LDA predicts that a neutral missing vanadium atom (site 4 of 5) in V<sub>11</sub>Mo (space group Immm, orthorhombic) (Mo-rich case, periodic cell with 24 atoms) (remark: doubtful: it includes the strain energy of another functional's geometry) has a formation enthalpy of 3.5 eV.
PBEsol predicts that a neutral N interstitial in TiTa2Nb3C3 (space group R3) (36-atom cell, from the pure elements) has a formation enthalpy of -2.9 eV.